Simulation summary

When a Ga dangling bond (backed by three N) with added Cl near the interface of SiO2 on the polar faces of GaN (0.7 Å into the GaN from its (0001) gallium-face interface with SiO<sub>2</sub> (interface 1)) is calculated with HISS (remark: one site in one model; a metastable level in HSE06; a lower structure may be missing; the passivant also bonds to other atoms; the passivant doesn't stay bonded at the defect; the defect moves or rebonds away from this site; the same calculation in HSE06 missed its lab check), the trap energy E<sub>T</sub> − E<sub>V</sub> for the +2/+1 transition, with respect to the GaN valence band is 0.71 eV. We ran HSE06 on r2SCAN geometries on an O atom (bonded to 2 In and 2 Ga; 3.13 Å from the defect) at interstitial H (charge -1; as H on metal; nearest metals In at 1.8 Å, In at 2.1 Å, Ga at 3.3 Å, Zn at 3.4 Å and In at 3.6 Å) in amorphous mixed oxide of indium, gallium and zinc in the atomic proportions 2:2:1 (remark: such values missed their lab check; a learned potential made the glass; usually not the lowest form at this charge) and found that its ¹⁷O quadrupolar coupling constant C_Q is -3.20 MHz. When the gas-phase dissociation ZrCl2(NH2) → ZrCl2 + NH2 is calculated with B2GP-PLYP-D3(BJ)//ωB97X-D3(BJ) (remark: not checked against measurements), the bond strength (BDE, 0 K) is 4.56 eV. We ran HSE06 on r2SCAN geometries on an In atom (neighbours O at 2.04, 2.05, 2.09 and 2.09 Å; nearest metal Ga at 2.83 Å; 4.62 Å from the defect) at an O vacancy holding one H (charge 0; as H on metal; the missing O was bonded to 2 Ga and 1 Zn; nearest metals Ga at 1.7 Å, Zn at 2.0 Å, Ga at 2.8 Å, Ga at 3.3 Å and Ga at 3.3 Å) in amorphous mixed oxide of indium, gallium and zinc in the atomic proportions 1:3:2 (remark: a learned potential made the glass; it may ionize in a larger cell; this form is never the stable one in HSE06) and found that its s-orbital spin population in the atom's PAW sphere is 0.009 electrons, its spin-up minus spin-down p occupancy of the atom's PAW sphere is 0.002 electrons and its d component of the site-projected spin magnetisation (PAW sphere) is 0.005 electrons. We ran r2SCAN+rVV10 on the reaction Si* + F* + SiI4(g) → SiI* + SiFI3(g) at a top Si atom (originally bonded to 3 O and 1 F) on amorphous SiO2 with 4.1 F per nm² (1.45 nm² cell) (remark: not checked against measurements; one patch of a glass that a learned potential made) and found that its reaction energy of the ligand's uptake is 0.24 eV. We ran r2SCAN+rVV10 on calcium- and titanium-codoped wurtzite AlN, with 16.7% and 16.7% of cation sites occupied, respectively (film orientation (0001), +3% biaxial strain, Al<sub>32</sub>Ca<sub>8</sub>Ti<sub>8</sub>N<sub>48</sub> simulation cell, one quasi-random structure) and found that its average Born effective charge of N perpendicular to the c axis is -2.71 e and its mean transverse (Born) effective charge Z*<sub>T</sub> of N for displacement and polarization along c is -2.89 e. We ran r2SCAN on InAs (F-43m) with Ge on 3.12% of the As sites (5.6×10²⁰ cm⁻³) (periodic array of neutral dopants, at the undoped r2SCAN+rVV10 lattice, no spin-orbit coupling) (remark: the same calculation in HSE06 missed its lab check) and found that its blue shift of the absorption edge is 0.351 eV, its hole optical effective mass is 0.469 m0 and its unscreened plasma energy ħω_p is 1.28 eV. When the reaction N-H* + HfCp2Cl2 → N-Hf(C5H5)2Cl* + HCl (HfCp2Cl2 = dichlorobis(cyclopentadienyl)hafnium) at a full inhibitor layer of acetic acid (bound by AcOH + NH2* → C2H3O2* + NH3; 4.3 per nm²) on amorphous Si3N4 with 4.3 NH2 and 4.3 NH per nm² (1.16 nm² cell) is calculated with ωB97M-V//r2SCAN+rVV10 (remark: not checked against measurements; a higher saddle may lie on the way; a spectator ligand has slipped on or left its metal; its edge-sharing tetrahedra may be unusually reactive; one patch of a glass that a learned potential made; the slab has a lower form), the TS energy relative to separated reactants is 2.81 eV, the E<sub>TS</sub> − E<sub>IS</sub>, with the adsorbed state as initial state (IS) is 3.89 eV and the change in transition-state energy on inhibition, inhibited minus uninhibited, most favourable site on each surface is 2.85 eV. We ran PBEsol on the perovskite phase of BaTiO<sub>3</sub> (film orientation (001), biaxial strain +2%, space group Amm2 (No. 38), pseudocubic frame with a ≤ b) (remark: not checked against measurements; the cell is polar, so this may be a frozen ferroelectric's response) and found that its ionic contribution to the polarization based on formal charges is 28.6 μC/cm². We ran rev-vdW-DF2 on CH<sub>3</sub>O(ads) on RuSi(110) (CsCl structure type), mixed Ru–Si termination (surface cell area 0.97 nm²) (remark: not checked against measurements; the surface itself rearranges) and found that its average formation energy ΔE<sub>form</sub> per adsorbed species at 9.3 adsorbates/nm², with gaseous CH<sub>4</sub>, H<sub>2</sub>O and H<sub>2</sub> as references is 0.76 eV. When aqueous Si-O scission with H<sub>2</sub>PO<sub>4</sub>⁻ as the etching species (Si(OH)<sub>2</sub>F-OSiH<sub>3</sub> cluster for SiO<sub>2</sub>) (3 additional explicit water molecules, 1 M etchant, associative mechanism) is calculated with ωB97M-V/C-PCM//B3LYP-D4 (remark: this method missed its lab check), the largest free energy barrier at 25 °C measured from the reactants or any preceding minimum is 40.4 kJ mol⁻¹ and the log10 of the reaction rate per bond in 1/s from the Eyring equation at 25 °C with 1 M etchant is 5.7. When the gas-phase dissociation CuCl(CO) → Cu(CO) + Cl is calculated with CCSD(T)//ωB97X-D3(BJ) (remark: not checked against measurements), the bond strength (BDE, 0 K) is 5.21 eV.